DFT results

When orthorhombic Ag2Cu7Al3 [Imm2] is calculated with HSE06 (remark: doubtful: it includes the strain energy of another functional's geometry), the ΔEf is -0.12 eV per atom.
We ran r2SCAN on a neutral O interstitial in La2Au3AgSi4 [P-4m2] (30-atom cell) and found that its maximum displacement of a host atom from its unrelaxed position is 0.509 Å.
When titanium on the ytterbium site in cubic YbAs [Fm-3m] (1 in 16) is calculated with r2SCAN (remark: doubtful), the N(E) within ~0.4 eV of EF is 4.912 states/eV per atom.
When Ce substituting for Ba in Ba2LaTaO6 [R-3] (12.5% Ce) is calculated with HISS, the computed E_LUMO − E_HOMO is 0.363 eV and the max. atomic spin moment ms is 1.026 Bohr magnetons.
When a neutral missing cobalt atom (next to 2 Al, 6 Co and 4 Ti) in tetragonal Ti2Co3Al3 [P4mm] (32-atom cell, from the pure elements) is calculated with LDA (remark: doubtful: it includes the strain energy of another functional's geometry), the formation energy is 1.66 eV.
We ran r2SCAN on the (100) surface of Sr2HfTe4 [Pbam] (8.2 Å film) and found that its surface energy per unit area is 0.58 J/m^2.
When orthorhombic Ca2MgSe3 [Immm] is calculated with r2SCAN+D3(BJ)-ATM, the ΔEf is -2.04 eV per atom.
When triclinic MnAsSe4 [P-1] is calculated with PBEsol+DMFT, the maximum long-time d-shell magnetic moment in the paramagnetic phase is 2.785 Bohr magnetons and the maximum equal-time d-shell moment is 3.106 Bohr magnetons.